Within r2SCAN+rVV10, the reaction O-H* + MoF6 → O-MoF5* + HF at a full inhibitor layer of ethanol (bound by EtOH + OH* → C2H5O* + H2O; 5.4 per nm²) on amorphous Al₂O₃ with 7.2×10¹⁴ OH/cm² (surface cell area 1.11 nm²) (remark: not checked against measurements; from a constrained structure, not a true saddle; one patch of a glass that a learned potential made; the slab has a lower form) is found to have a shift of the transition-state energy by the inhibitor, inhibited less uninhibited surface, each at its best site of 0.49 eV.